Computed values

| formula | space group | case | method | remark | result |
|---|---|---|---|---|---|
| CSe2 | P42/mnm | - | mTASK | doubtful | electron effective mass m* 1.78 mₑ |
| hexagonal CSn | P6₃mc, hexagonal | +1.6% [11-20] uniaxial strain, lateral dimensions fixed | DFT (PBEsol) | - | reciprocal of the direction-averaged inverse hole effective mass 0.206 mₑ; energy relative to the unstrained structure 2.992 meV per atom; uniaxial tensile stress (negative in compression) 4.103 GPa |